Computed values

crystal, case, functional, remark, percentage contribution of lead to the conduction band minimum (CBM) [%], exchange splitting of the conduction band minimum (minority minus majority spin) [eV]
F-43m InAs host with lead incorporated at 1.56% of the indium lattice positions (2.8×10²⁰ cm⁻³), "non-SOC calculation, ordered array of charge-neutral dopants, undoped r2SCAN+rVV10 cell parameters", LAK on r²SCAN geometries, "not checked against measurements; dopant states pin the Fermi level, so the carrier count is an estimate", 6.5, 0.124